Crystal & Space group & Theory & Result \\
\hline
La7 Pt4 Ru1 & Cm & r²SCAN & field gradient Vzz (Ru) 3.19 ×10²¹ V/m²; field gradient's asymmetry (Ru) 0.45; quadrupole coupling size (Ru) 35.5 MHz; highest NQR line (Ru) 10.3 MHz \\
Br6 Li2 Na1 Sc1 & C2 & r²SCAN+rVV10 & field gradient Vzz (Na) -0.21 ×10²¹ V/m²; field gradient's asymmetry (Na) 0.12; quadrupole coupling size (Na) 0.518 MHz; highest NQR line (Na) 0.260 MHz; field gradient Vzz (Sc) -0.32 ×10²¹ V/m²; field gradient's asymmetry (Sc) 0.17 \\
As1 Ge1 S2 Y4 & P2/m & r²SCAN & field gradient Vzz (Ge) 0.87 ×10²¹ V/m²; field gradient's asymmetry (Ge) 0.06; quadrupole coupling size (Ge) 4.14 MHz; highest NQR line (Ge) 0.690 MHz; field gradient Vzz (As) 2.08 ×10²¹ V/m²; field gradient's asymmetry (As) 0.42 \\
Ca2 Pd2 Si1 & C2/c & r²SCAN & field gradient Vzz (Ca) 3.31 ×10²¹ V/m²; field gradient's asymmetry (Ca) 0.76; quadrupole coupling size (Ca) 3.26 MHz; highest NQR line (Ca) 0.656 MHz; field gradient Vzz (Pd) 13.4 ×10²¹ V/m²; field gradient's asymmetry (Pd) 0.73 \\